DFT results

With HSE06, we obtain for a hafnium dopant on a tantalum site in copper(II) tantalate (CuTa₂O₆) [P1̄] (1 of 8 replaced) (remark: not the ground state) a calculated gap between filled and empty levels of 2.082 eV, a net spin moment of the cell of 3 μB and a largest spin moment on one atom of 0.776 μB.

With HSE06, we obtain for Ag substituting for Mo in α-MoO3 [Pnma] (25% Ag) a calculated gap between filled and empty levels of 0.081 eV, a net spin moment of the cell of 3 μB and a largest spin moment on one atom of 0.839 μB.

Calculations on a tantalum dopant on a calcium site (10-fold site) in Ca₃SiO [Imma] (1 of 18 replaced) with HSE06 yield a calculated gap between filled and empty levels of 0.000 eV, a net spin moment of the cell of 3 μB and a largest spin moment on one atom of 1.262 μB.

Calculations on Sb substituting for Mg in MgCN2 [P63/mmc] (1 in 18) with DD-RSH-CAM yield a calculated gap between filled and empty levels of 2.651 eV, a net spin moment of the cell of 1 μB and a largest spin moment on one atom of 0.314 μB.

With HSE06, we obtain for Pb substituting for In (site 3 of 3) in In3As2Sb [Cmc21] (16.7% Pb) a calculated gap between filled and empty levels of 0.000 eV.

Calculations on a chlorine dopant on a carbon site in Ta₃Al₂C [P4₁32] (1 of 4 replaced) with r2SCAN+rVV10+SOC yield a calculated gap between filled and empty levels of 0.000 eV.

Calculations on a tin dopant on an arsenic site (site 2 of 3) in In₆PAs₅ [R3] (1 of 20 replaced) with LDA yield a calculated gap between filled and empty levels of 0.000 eV.

With HSE06, we obtain for a rhodium dopant on a zinc site in chalcopyrite-type zinc germanium diphosphide (x_Rh = 10%) a calculated gap between filled and empty levels of 0.000 eV.

Calculations on an arsenic dopant on a silicon site (next to 3 Ge and 1 Si) in SnGe₇Si₄ [Pm] (x_As = 25%) with HSE06 yield a calculated gap between filled and empty levels of 0.000 eV.

With HSE06, we obtain for Y substituting for Sc (11-fold site) in Sc6WSb2 [P31m] (1 in 18) a calculated gap between filled and empty levels of 0.095 eV.

Calculations on a neutral arsenic antisite on the calcium site (10-fold site) in Ca₂Zn₂As₃ [P1̄] (28 atoms per supercell) with HSE06 yield a calculated gap between filled and empty levels of 0.000 eV.

With PBEsol, we obtain for Si substituting for Ga in GaAl2B2N5 [Imm2] (1 in 5) a calculated gap between filled and empty levels of 0.000 eV.